Computed values

Formula; Space group; System; Method; Remark; Residual resistivity per atomic percent in the dilute limit [μΩ cm per at.%]
ScAl; #221; O interstitial (O_i); RPBE + defect scattering theory; not checked against measurements; 9.93